Computed values

PdPtS8Sn2 (No. 2), under biaxial strain of +3.6% in the (100) plane | PBEsol+DMFT | largest local d moment surviving at long times in the paramagnet: 0.025 Bohr magnetons | largest instantaneous d-shell moment m_inst: 0.987 Bohr magnetons
InO2Ti4Zn (No. 187), +2.4% equibiaxial strain in (10-10), other strain components zero | PBEsol+DMFT | largest local d moment surviving at long times in the paramagnet: 0.265 Bohr magnetons | largest instantaneous d-shell moment m_inst: 1.650 Bohr magnetons | mass enhancement m*/m: 1.313
Ir4PtTi (No. 216) | PBEsol+DMFT | largest local d moment surviving at long times in the paramagnet: 0.048 Bohr magnetons | largest instantaneous d-shell moment m_inst: 1.588 Bohr magnetons | mass enhancement m*/m: 1.015
Mn3PtC (P-4m2), on the lattice of Mn3PtN | PBEsol+DMFT | largest local d moment surviving at long times in the paramagnet: 2.476 Bohr magnetons | largest instantaneous d-shell moment m_inst: 2.961 Bohr magnetons
barium iron tantalate (No. 225) | PBEsol+DMFT (remark: not the ground state) | largest local d moment surviving at long times in the paramagnet: 4.714 Bohr magnetons | largest instantaneous d-shell moment m_inst: 4.740 Bohr magnetons
Zr3Ti3MgSe2 (P-62m) | PBEsol+DMFT | largest local d moment surviving at long times in the paramagnet: 0.120 Bohr magnetons | largest instantaneous d-shell moment m_inst: 1.686 Bohr magnetons | mass enhancement m*/m: 1.116
AsMoP (No. 36) | PBEsol+DMFT | largest local d moment surviving at long times in the paramagnet: 0.017 Bohr magnetons | largest instantaneous d-shell moment m_inst: 1.714 Bohr magnetons | mass enhancement m*/m: 1.097
Ga2TaTi4V (No. 139) | PBEsol+DMFT | largest local d moment surviving at long times in the paramagnet: 1.247 Bohr magnetons | largest instantaneous d-shell moment m_inst: 2.199 Bohr magnetons | mass enhancement m*/m: 1.639
B2 GaRh | PBEsol+DMFT | largest local d moment surviving at long times in the paramagnet: 0.061 Bohr magnetons | largest instantaneous d-shell moment m_inst: 1.170 Bohr magnetons | mass enhancement m*/m: 1.087
marcasite-type nickel diarsenide | PBEsol+DMFT | largest local d moment surviving at long times in the paramagnet: 0.047 Bohr magnetons | largest instantaneous d-shell moment m_inst: 1.031 Bohr magnetons | mass enhancement m*/m: 1.105
AlLi2O4Rh (No. 10) | PBEsol+DMFT | largest local d moment surviving at long times in the paramagnet: 0.028 Bohr magnetons | largest instantaneous d-shell moment m_inst: 0.988 Bohr magnetons
AlFeGe (No. 129), +6.75% shear deformation between [110] and [001] | PBEsol+DMFT | largest local d moment surviving at long times in the paramagnet: 0.251 Bohr magnetons | largest instantaneous d-shell moment m_inst: 1.657 Bohr magnetons | mass enhancement m*/m: 1.332
Ge2TaTi (No. 10) | PBEsol+DMFT | largest local d moment surviving at long times in the paramagnet: 0.115 Bohr magnetons | largest instantaneous d-shell moment m_inst: 1.601 Bohr magnetons | mass enhancement m*/m: 1.085
W3ZrTi2N6 (P4/mmm) | PBEsol+DMFT | largest local d moment surviving at long times in the paramagnet: 0.079 Bohr magnetons | largest instantaneous d-shell moment m_inst: 1.441 Bohr magnetons | mass enhancement m*/m: 1.047
Au4In7Pd (No. 215) | PBEsol+DMFT | largest local d moment surviving at long times in the paramagnet: 0.010 Bohr magnetons | largest instantaneous d-shell moment m_inst: 0.641 Bohr magnetons | mass enhancement m*/m: 1.005
CoNiSe6Y2 (No. 148) | PBEsol+DMFT | largest local d moment surviving at long times in the paramagnet: 0.333 Bohr magnetons | largest instantaneous d-shell moment m_inst: 1.410 Bohr magnetons | mass enhancement m*/m: 1.458
FeNiY2 (No. 123) | PBEsol+DMFT | largest local d moment surviving at long times in the paramagnet: 1.801 Bohr magnetons | largest instantaneous d-shell moment m_inst: 2.312 Bohr magnetons | mass enhancement m*/m: 3.133
BaCu3O4 (No. 65), uniaxially strained by +1.5% along [001] | PBEsol+DMFT | largest local d moment surviving at long times in the paramagnet: 0.458 Bohr magnetons | largest instantaneous d-shell moment m_inst: 0.910 Bohr magnetons | mass enhancement m*/m: 3.170
C15 Co2Nb | PBEsol+DMFT | largest local d moment surviving at long times in the paramagnet: 0.253 Bohr magnetons | largest instantaneous d-shell moment m_inst: 1.754 Bohr magnetons | mass enhancement m*/m: 1.401
nickel carbodiimide (No. 166), under biaxial strain of -4.5% in the (0001) plane | PBEsol+DMFT | largest local d moment surviving at long times in the paramagnet: 1.746 Bohr magnetons | largest instantaneous d-shell moment m_inst: 1.820 Bohr magnetons
WRh2 (Cmcm) | PBEsol+DMFT | largest local d moment surviving at long times in the paramagnet: 0.074 Bohr magnetons | largest instantaneous d-shell moment m_inst: 1.272 Bohr magnetons | mass enhancement m*/m: 1.094
V3Mo3Pd2 (R32) | PBEsol+DMFT | largest local d moment surviving at long times in the paramagnet: 0.441 Bohr magnetons | largest instantaneous d-shell moment m_inst: 1.925 Bohr magnetons | mass enhancement m*/m: 1.371
AgCu2InS4 (No. 121), lattice fixed to that of AgCu2GaS4 | PBEsol+DMFT | largest local d moment surviving at long times in the paramagnet: 0.029 Bohr magnetons | largest instantaneous d-shell moment m_inst: 0.462 Bohr magnetons | mass enhancement m*/m: 1.013
TiW3 (Fm-3m) | PBEsol+DMFT | largest local d moment surviving at long times in the paramagnet: 0.103 Bohr magnetons | largest instantaneous d-shell moment m_inst: 1.588 Bohr magnetons | mass enhancement m*/m: 1.047